Relaxed structures from a DFT study of Nb on Zr's site next to interstitial O in ZrO2 (P21/c)

They can include metastable forms, forms that only their symmetry keeps from distorting, and reference structures, such as a clean host or a free molecule. Many lattices were held, and may come from another functional. Learned potentials proposed many of the starting structures, and made any amorphous part.

A supercell with the defect (1 Nb, 97 O and 47 Zr atoms, charge -2, net moment 1 μB), relaxed in HSE06:
145
Lattice="-4.2917 -10.4497 -5.2508 4.2917 -10.4497 5.2508 -11.1685 5.2249 5.2802" pbc="T T T"
Zr -3.431 -10.181 -3.726
O -4.986 -9.084 -2.723
O -4.51 -11.772 -2.495
O -4.534 -6.524 -2.507
O -2.669 -14.74 -1.837
O -7.773 -9.535 -1.825
O -2.627 -9.533 -1.839
O -2.628 -4.336 -1.836
Zr -6.071 -10.645 -1.514
Zr -6.06 -5.542 -1.436
Zr -3.846 -13.244 -1.089
Zr -3.844 -8.063 -1.116
Zr -8.913 -8.011 -1.092
O -7.256 -12.17 -0.774
O -2.1 -12.158 -0.804
O -12.414 -6.931 -0.773
O -2.124 -6.932 -0.797
O -7.365 -6.793 -0.479
O -5.37 -14.425 -0.157
O -0.238 -19.656 -0.104
O -0.175 -14.35 -0.127
O -10.503 -9.155 -0.127
O -5.4 -9.161 -0.096
O -0.23 -9.168 -0.144
O -5.372 -3.979 -0.083
O -0.225 -3.955 -0.137
O -10.513 -3.95 -0.117
O -4.943 -11.688 0.128
O -10.091 -6.477 0.159
O -4.925 -6.525 0.165
O -2.068 -16.001 0.514
O -8.183 -8.773 0.823
O -3.056 -8.732 0.782
O -8.162 -3.573 0.761
O -13.345 -3.521 0.812
O -3.05 -3.526 0.8
O -3.166 -13.758 0.86
Nb -1.469 -17.936 1.016
Zr -6.448 -12.89 1.129
Zr -1.351 -12.846 1.106
Zr -11.645 -7.599 1.125
Zr -1.347 -7.613 1.088
Zr -11.65 -2.391 1.107
Zr -6.488 -2.406 1.115
Zr -1.348 -2.39 1.103
Zr -6.513 -7.618 1.202
Zr -3.898 -15.616 1.448
Zr 0.862 -15.465 1.514
Zr 0.906 -10.251 1.508
Zr -4.242 -10.224 1.535
Zr 0.899 -4.985 1.514
Zr -4.237 0.23 1.517
Zr -9.404 -10.234 1.569
Zr -9.392 -5.009 1.556
Zr -4.24 -5.002 1.559
O -2.507 -11.289 1.823
O -2.537 -6.131 1.847
O -2.55 -0.914 1.849
O -7.674 -11.381 1.869
O -12.856 -6.113 1.86
O -7.694 -0.927 1.857
O -7.727 -6.157 1.987
O -2.794 -17.195 2.372
O -5.787 -14.346 2.522
O -0.668 -14.327 2.519
O -10.953 -9.087 2.525
O -0.661 -9.102 2.483
O -10.949 -3.878 2.513
O -5.814 -3.886 2.536
O -0.681 -3.874 2.481
O -5.803 1.33 2.492
O -5.795 -9.127 2.553
O -0.218 -11.812 2.746
O -0.194 -6.564 2.742
O -5.413 -17.034 2.769
O -10.522 -11.78 2.788
O -5.325 -11.806 2.761
O -10.514 -6.552 2.781
O -5.357 -6.569 2.8
O -10.509 -1.343 2.769
O -5.358 -1.347 2.775
O -3.391 -14.816 3.345
O -8.643 -14.763 3.431
O 1.586 -9.713 3.424
O -8.604 -9.546 3.441
O -3.468 -9.547 3.436
O -3.479 -4.332 3.435
O -8.621 0.899 3.432
O -8.622 -4.289 3.457
Zr -6.912 -15.874 3.715
Zr -6.913 -10.703 3.744
Zr -1.768 -10.683 3.732
Zr -12.087 -5.445 3.74
Zr -1.748 -5.446 3.743
Zr -12.089 -0.221 3.74
Zr -6.924 -5.44 3.796
Zr -6.902 -0.206 3.751
Zr -12.204 -10.682 3.882
Zr -4.651 -13.345 4.105
Zr 0.493 -8.113 4.106
Zr -9.884 -13.269 4.192
Zr 0.462 -13.305 4.152
Zr -9.823 -8.066 4.168
Zr -4.661 -8.066 4.194
O 2.375 -7.315 4.184
Zr -9.827 -2.817 4.183
Zr -4.666 -2.827 4.188
Zr -9.819 2.398 4.175
O -8.124 -12.169 4.485
O -2.952 -12.191 4.452
O 2.189 -12.205 4.452
O -8.123 -6.929 4.522
O -2.952 -6.931 4.487
O -8.126 -1.685 4.513
O -1.098 -9.208 5.12
O -6.228 -9.19 5.16
O -6.243 -3.939 5.18
O -10.899 -11.754 5.408
O -5.773 -11.734 5.383
O -0.634 -11.741 5.39
O -0.579 -6.554 5.365
O -10.947 -6.483 5.396
O -5.786 -6.496 5.415
O -10.957 -1.261 5.394
O -5.794 -1.26 5.41
O -10.954 3.951 5.412
O 1.268 -8.8 5.972
O -9.05 -8.754 6.076
O -3.894 -8.745 6.067
O -9.085 -3.484 6.106
O -3.896 -3.521 6.061
O -9.064 1.726 6.06
Zr -7.36 -7.629 6.388
Zr -2.18 -7.601 6.379
Zr -7.377 -2.349 6.429
Zr -5.101 -10.239 6.795
Zr -5.116 -4.99 6.817
O -8.557 -11.352 7.109
O -8.539 -6.122 7.096
O -3.425 -6.132 7.094
O -8.566 -0.842 7.121
O -6.663 -9.117 7.779
O -6.701 -3.883 7.796
O -6.23 -6.571 8.039
Zr -7.8 -5.452 9.02
